Simulation summary

## GaIn3Te4(0 1 0) surface (space group P-1, no. 2), 7.0 Å thick
DFT-r2SCAN results
near-Fermi-level density of states (DOS, window half-width ≈ 0.2 eV): 0.334 states/eV per atom

## NiRuGe2(1 0 0) surface (space group P21, no. 4), 9.4 Å thick
DFT-PBEsol results
near-Fermi-level density of states (DOS, window half-width ≈ 0.2 eV): 0.523 states/eV per atom

## β-Li3PO4 (space group Pmn21), S substituting for O (site 2 of 3), 1 in 16
DFT (LDA) results
remark: doubtful: it includes the strain energy of another functional's geometry
substitution energy: 4.04 eV

## RuSn2 (space group I4/mcm), (101) surface, 6.4 Å film
DFT-PBEsol results
⟨dNN⟩: 2.672 Å
film thickness measured between the outermost atomic centers: 4.979 Å
shortest interatomic distance d_min: 2.636 Å

## TiB (space group Pnma), (010) surface, 4.6 Å film
DFT-PBEsol results
γ_surf: 3.45 J/m²

## Zn3CrAs2Cl2 (space group Cmm2, no. 35), neutral As_Zn defect (site 1 of 2), 32-atom cell, μi = μi(pure element)
SevenNet-l3i5 (machine-learned potential) results
remark: doubtful: it relaxed to a cell whose proportions differ from the given one's by over 8%
E_form: 0.64 eV

## Hg4TeSO8 (space group P2, no. 3)
MACE-MPA-0+D3(BJ) (machine-learned potential) results
bulk modulus: 37 GPa

## wurtzite GaSb(10-10) surface (space group P63mc, no. 186), 3.7 Å thick
DFT-r2SCAN results
γ_surf: 0.42 J/m²

## Au2In2SnSb (space group Pmm2), Ag substituting for In (site 1 of 4), 1 in 8
SevenNet-0 (machine-learned potential) results
substitution energy: 0.22 eV

## Co2Si (space group Pnma), neutral B interstitial, 24-atom cell
DFT-PBE results
maximum atomic displacement in the host lattice: 0.294 Å

## Al2AsSb (space group Cm)
revPBE+D3 results
hole effective mass (harmonic mean over directions): 0.209 m0

## WSiC2 (space group P63mc, no. 186)
PET-OMAD-S (machine-learned potential) results
elastic constant C44: 48.33 GPa